Calculations on Rb2K2SeS [Pmn21, no. 31] ((010) in-plane biaxial strain of -0.5%) with CAM-B3LYP yield a calculated smallest direct gap of 5.712 eV.

With PBEsol, we obtain for Ni2VPO7 [Cm, no. 8] (remark: without LO-TO splitting) a highest zone-center phonon of 1063 cm-1.